Computed values

Within GFN1-xTB (tight binding), Ga$_{3}$AlN$_{4}$ in Pmc2$_{1}$, orthorhombic is found to have a volume per atom of 12.8 Å^3/atom. Within SevenNet-l3i5 (machine-learned potential), PbZnPF in P4/nmm, tetragonal is found to have a wavenumber of the lowest-lying optical phonon at the Brillouin zone centre (negative if imaginary) of 19.79 1/cm. Within AM05+U, LiSr$_{2}$CoN$_{2}$ in P4$_{2}$/mnm, tetragonal is found to have a max. atomic spin moment m$_{s}$ of 1.812 Bohr magnetons. Within PBEsol, InGa$_{4}$Al$_{3}$SbAs$_{7}$ in Pm, monoclinic is found to have a crystal density of 4.824 g/cc, a mean nearest-neighbour (NN) spacing of 2.469 Å, a lattice parameter a of 7.064 Å, a cell parameter along the b axis of 4.086 Å, a cell length c of 13.57 Å and an angle between the a and c axes of the conventional cell of 100.0 °.